formula, space group, system, method, remark, ⟨d(N–O)⟩ over 2 O neighbors of the defect N [angstrom]
baddeleyite (ZrO₂), -, "gallium–nitrogen complex (Ga(Zr)–N(O)), q = +2, 3-coordinate O site, point group C1", HSE06 at r²SCAN's lattice, -, 1.411
ZnGaInO₄, "P2/m, No. 10", "interstitial nitrogen atom, Ga/Zn row ordering, q = +2, point group C1", HSE06 at r²SCAN's lattice, further local modes may be missing, 1.337
monoclinic HfO₂, "P2₁/c, No. 14", "indium–nitrogen complex (In(Hf)–N(O)), q = +4, 3-coordinate O site, point group C1", PBEsol at r²SCAN's lattice, the structure may be metastable in r2SCAN, 1.275